Simulation summary

Compound & Case & Functional & Remark & Solution energy (taking up α-cristobalite and giving off monoclinic HfO2) [eV per Si] \\
\hline
freestanding Hf₀.₅Zr₀.₅O₂ membrane with (111) faces and 6 cation layers, derived from the polar oIII polymorph (Pca2_1) & polar axis c, Hf and Zr in alternate planes, with 1 × (OH⁻ added on the positive face and H⁺ added on the negative face), doped with 1 Si for Hf per 45 Å² cell, dopants in the outermost cation layer at the polarization's positive face & r²SCAN+rVV10 & not checked against measurements & 0.723 \\